revTPSS gives Fe2 Ga1 Ge1 Y1 in I4mm, No. 107 a volume of 16 Å³ per atom.